First-principles data

r²SCAN run on ScTi2Co3 (P4/mmm, No. 123), (1 1 0) surface plane, slab: large finished: r²SCAN adsorption energy of OH = -2.33 eV
r²SCAN run on CaPd2Si2 (I4/mmm, No. 139), (1 0 3) surface plane, slab: large finished: r²SCAN adsorption energy of OH = -1.58 eV
r²SCAN run on HfPt4Zn3 (Pmma, No. 51), (1 0 0) surface plane, slab: large finished: r²SCAN adsorption energy of OH = -1.41 eV
r²SCAN run on Ti2NbGa (Cmcm), (001) surface, slab: large finished: r²SCAN adsorption energy of OH = -2.734 eV